Task: estimate the r²SCAN result for an As vacancy with added NH near the interface of Al2O3 on As-terminated In0.5Ga0.5As(001) (1.1 Å into the In0.5Ga0.5As from interface 1, the upper As-terminated (001) face of In0.5Ga0.5As against Al2O3) (remark: one site in one model; one charge is only metastable; includes a wider rearrangement of the stack; the same calculation in HSE06 missed its lab check).
Answer: trap energy ET − EV for the +1/0 transition, with respect to the In0.5Ga0.5As valence band 1.12 eV, trap energy ET − EV for the +1/-1 transition, with respect to the In0.5Ga0.5As valence band 0.73 eV and trap energy ET − EV for the 0/-1 transition, with respect to the In0.5Ga0.5As valence band 0.35 eV

Task: estimate the HSE06 result for the V_PH complex close to the In0.5Ga0.5As(pseudomorphic)/InP(001) interface (at a depth of 2.3 Å in the InP from interface 1) (remark: one site in one model; a metastable level; this method missed its lab check).
Answer: trap energy ET − EV for the +1/0 transition, with respect to the In0.5Ga0.5As valence band 0.02 eV